PET-OMat-S (machine-learned potential) gives AgCo$_3$ (No. 47) a bulk modulus K of 143 GPa.
GFN1-xTB (tight binding) predicts that In$_6$P$_5$As (No. 6) has a bulk modulus K of 65 GPa.